| Crystal | Case | Functional | Calculated thin-slab band gap including surface states before the reaction [eV] | Highest occupied orbital energy E$_{HOMO}$ of the unreacted slab (vacuum level at zero) [eV] | Position of the initial slab's lowest empty electronic state relative to E$_{vac}$ [eV] | Calculated gap between the highest occupied and lowest unoccupied levels of the thin slab at the transition state (surface states included) [eV] | Calculated electronic gap of the thin slab model with its surface states following the reaction and release of any volatile product [eV] | Position of the slab's highest filled level on the vacuum scale following the reaction and release of any volatile product [eV] |
|---|---|---|---|---|---|---|---|---|
| α-cristobalite SiO2(101) with 4.9 single silanols per nm² | reaction OH* + tBuOH → OtBu* + H2O (surface group's replacement), 1.63 nm² cell | HSE06-D3(BJ)//r²SCAN+rVV10 | 7.75 | -9.19 | -1.44 | 7.21 | 7.07 | -8.21 |